DFT results

1. MgHPO3·6H2O (R3): r2SCAN+rVV10 H 1s orbital occupancy per atom 0.4, centre of gravity of the occupied H 1s states with respect to the top of the valence band -6.06 eV, P 3p orbital occupancy per atom 1.5, centre of gravity of the occupied P 3p states with respect to the top of the valence band -4.61 eV, O 2p orbital occupancy per atom 5.1, centre of gravity of the occupied O 2p states with respect to the top of the valence band -2.99 eV
2. BiSb3Te6 (Cm): r2SCAN+rVV10 Bi 6s orbital occupancy per atom 2.0, centre of gravity of the occupied Bi 6s states with respect to the top of the valence band -11.17 eV, Bi 6p orbital occupancy per atom 2.6, Sb 5s orbital occupancy per atom 1.9, centre of gravity of the occupied Sb 5s states with respect to the top of the valence band -9.11 eV, Sb 5p orbital occupancy per atom 2.7
3. ZnCr2Te4 (Fd-3m): r2SCAN+rVV10 Te 5p orbital occupancy per atom 4.6, centre of gravity of the occupied Te 5p states with respect to the Fermi energy -3.08 eV
4. Ba2YTiO6 (Fm-3m): r²SCAN Ba 5p orbital occupancy per atom 5.9, centre of gravity of the occupied Ba 5p states with respect to the Fermi energy -10.63 eV, Y 4d orbital occupancy per atom 1.3, centre of gravity of the occupied Y 4d states with respect to the Fermi energy -2.23 eV, Ti 3d orbital occupancy per atom 1.9, centre of gravity of the occupied Ti 3d states with respect to the Fermi energy -2.66 eV
5. InRuO4 (P2/c): r²SCAN In 5s orbital occupancy per atom 0.5, centre of gravity of the occupied In 5s states with respect to the top of the valence band -5.85 eV, In 5p orbital occupancy per atom 0.6, centre of gravity of the occupied In 5p states with respect to the top of the valence band -4.41 eV, Ru 4d orbital occupancy per atom 5.5, centre of gravity of the occupied Ru 4d states with respect to the top of the valence band -4.22 eV
6. Ba2ZnPuS5 (Cmc21): r2SCAN+rVV10 Ba 5p orbital occupancy per atom 6.0, centre of gravity of the occupied Ba 5p states with respect to the top of the valence band -11.86 eV, Zn 3d orbital occupancy per atom 10, centre of gravity of the occupied Zn 3d states with respect to the top of the valence band -6.12 eV, Pu 6d orbital occupancy per atom 2.5, Pu 5f orbital occupancy per atom 5.1
7. Hf2CrPt9 (P4/mmm): r²SCAN Hf 5d orbital occupancy per atom 2.9, centre of gravity of the occupied Hf 5d states with respect to the Fermi energy -3.95 eV, Cr 3d orbital occupancy per atom 4.9, centre of gravity of the occupied Cr 3d states with respect to the Fermi energy -1.72 eV, Pt 5d orbital occupancy per atom 8.9, centre of gravity of the occupied Pt 5d states with respect to the Fermi energy -3.63 eV
8. laurionite-type Pb(OH)Br: r²SCAN Pb 6s orbital occupancy per atom 1.9, centre of gravity of the occupied Pb 6s states with respect to the top of the valence band -5.73 eV, Pb 6p orbital occupancy per atom 1.0, centre of gravity of the occupied Pb 6p states with respect to the top of the valence band -2.50 eV, O 2p orbital occupancy per atom 4.9, centre of gravity of the occupied O 2p states with respect to the top of the valence band -3.37 eV